First-principles data

crystal; space group; theory; absorption of a small sphere in water (400 to 700 nm) [μm²/μm³]; absorption of a small sphere in water (700 to 1350 nm) [μm²/μm³]
LaMgSn; P4/nmm; r2SCAN; 11; 3.7
orthorhombic AlIr2MgCa2; Ibam; r2SCAN; 19; 5.0
tetragonal Al3Zn4AuBa2; P-4m2; r2SCAN; 20; 5.5
monoclinic ordered Y2PSe0.5S0.5; P2/m; r2SCAN; 8.9; 29
NiSbTe3; C2/m; r²SCAN+rVV10; 14; 4.4
tetragonal BiPd5Se2; I4/mmm; r²SCAN+rVV10; 17; 6.5
monoclinic Bi5Rh2Mg4; P2/m; r2SCAN; 17; 3.3
tetragonal Sn4Pd3IrSr2; P-4m2; r2SCAN; 33; 4.6
orthorhombic Sn4Pd3Sr2; Fmmm; r2SCAN; 20; 5.7
NiAs-type TiSe; -; r2SCAN; 24; 7.2
monoclinic Zn2Cu5Ni5; C2/m; r2SCAN; 18; 4.4
Y3Mg7Pt4; C2/m; r2SCAN; 25; 4.6
cubic RhMgSb; F-43m; r2SCAN; 40; 6.7
cubic TaPdBa2O6; Fm-3m; r2SCAN; 6.1; 20
monoclinic AgS4; C2/m; r²SCAN+rVV10; 11; 14
orthorhombic BiSn4Ba; Immm; r2SCAN; 13; 3.4